Within rev-vdW-DF2, TiNbAl in P63/mmc is found to have a DOS near E_F (about ±0.2 eV) of 0.477 states/eV per atom, an arithmetic mean of the Voigt and Reuss shear moduli of 75.41 GPa, an isotropic Young's modulus in the Voigt–Reuss–Hill (VRH) scheme of 191.9 GPa, a second-order elastic constant C11 of 252.0 GPa, a second-order elastic constant C12 of 104.4 GPa and a second-order elastic constant C13 of 61.50 GPa.
NbZnIn₂ in P4/mmm was studied in r²SCAN+SOC, where its DOS near E_F (about ±0.2 eV) equals 0.600 states/eV per atom and its average band velocity magnitude at E_F equals 4.519 10⁵ m/s.
Within HSE06 hybrid DFT, InGe₂Te₃ in P3̄m1 (fixed InSn₂Te₃ cell) is found to have a DOS near E_F (about ±0.2 eV) of 0.345 states/eV per atom.
Within r2SCAN meta-GGA, Ta3In in P4/mmm (-2.4% biaxial strain in the (100) plane) is found to have a DOS near E_F (about ±0.2 eV) of 0.583 states/eV per atom, an average band velocity magnitude at E_F of 3.825 10⁵ m/s, a strain energy of 14.97 meV atom⁻¹ and a mean in-plane normal stress in the tension-positive convention of -5.252 GPa.